First-principles data

We ran DFT (PBEsol) on a (110) film of SrLa2 (about 8 Å thick, with Ba for the outermost Sr) and found that its vacuum work function is 2.57 eV.

When a (100) film of BaAu3Ge (about 12 Å thick (on the ordered crystal's own axes), with Ag for the outermost Au) is calculated with DFT (PBEsol), the vacuum work function is 3.69 eV.

When the (110) surface of Pd5Sn2 (Ibam) (11.5 Å film) is calculated with r2SCAN+D3(BJ)-ATM, the vacuum work function is 4.65 eV.

We ran HSE06 hybrid DFT on the (11-20) surface of Ba3As (R-3m) (6.9 Å film) and found that its vacuum work function is 2.36 eV.